Q: What does SOGGA11 give for hafnium titanium vanadium oxide (HfTi2VO8) (Cm, #8)?
A: The largest on-site spin moment is 0.910 μ_B.

Task: estimate the HISS result for cobalt(III) chloride (C2/m, #12).
Answer: computed Eg (direct) 4.047 eV